Simulation summary

At the DFT-PBE level, Si2CN4(100) (Aea2) (slab thickness = 11.1 Å) shows an electron affinity of 2.83 eV. According to SevenNet-l3i5 (machine-learned potential), Ti3Sn2Sb2 (C2/m) has an E_form of -0.33 eV per atom.